ordered Sn1.5Si1.5N4 (P-6), S replacing N (next to 3 Si), 1 in 16
functional: MACE-MPA-0 (machine-learned potential)
substitution energy E_sub: 1.9 eV

ordered Ge0.25Si0.75O2 (P2/m), Al replacing Ge, 1 in 4
functional: BLYP
remark: doubtful: it includes the strain energy of another functional's geometry
substitution energy E_sub: -3.4 eV

Ga5AlP5As (Pm), Ge replacing Ga (site 1 of 5), 1 in 10
functional: MACE-MPA-0+D3(BJ) (machine-learned potential)
substitution energy E_sub: 1.1 eV

ordered W0.5Mo0.5S2 (P-6m2), vanadium replacing Mo, 1 in 4
functional: PET-OMat-S+D3(BJ) (machine-learned potential)
substitution energy E_sub: -0.1 eV

PbF2 (R-3m), O replacing F, under -3% of biaxial strain in the (111) plane, 1 in 16
functional: SevenNet-0 (machine-learned potential)
substitution energy E_sub: 2.7 eV

SnPtS2Se2 (P3m1), As substituting for Se (site 1 of 4), 1 in 12
functional: r²SCAN+D3(BJ)
substitution energy E_sub: 0.9 eV

beta-BiI (C2/m), Te replacing I (site 1 of 2), 1 in 12
functional: r²SCAN
remark: doubtful: it includes the strain energy of another functional's geometry
substitution energy E_sub: 1.1 eV

K2WCl6 (Fm-3m), Rb substituting for K, 1 in 8
functional: PET-MAD-S 1.6 (machine-learned potential)
substitution energy E_sub: -0.2 eV